Calculated properties

compound & space group & system & method & result \\
\hline
Sn2AgLa2(100) surface & P4/mbm, no. 127 & 15.2 Å thick film & HSE06 & calculated electronic band gap 0.0 eV \\
YLa2MgO & P4/mmm, no. 123 & point defect N_{O}, substitution level 1/6 & r²SCAN & lattice parameter along the a axis 5.217 angstrom; lattice parameter c 4.719 angstrom; average distance from the dopant site to its 6 nearest neighbors 2.500 angstrom; per-atom volume change ΔV/V0 0.575 % \\